Calculated properties

- hexagonal La2O3 with a bare (0001) surface, F atom (bonded to 3 La of the surface; F-surface La 2.38 to 2.65 Å) of reacted hexafluorobutadiene (split into 3 × F (on La) and C4F3 (on La and O)), adsorbed at an areal density of 0.83/nm²: r2SCAN on r2SCAN+rVV10 geometries (remark: other products may be lower; a little less sure, as it converged slowly) Bader charge of F (with the core hole, counting its charge) -0.04 e, adsorbate's gain of Bader electrons with the core hole (which overstates the charge transfer) 0.15
- Nb2N (P-31m), F trapped at a vacancy of Nb, F next to 3 Nb and 3 N: DFT (r2SCAN) Bader charge of F -0.79 e, Bader volume of F 9.8 Å³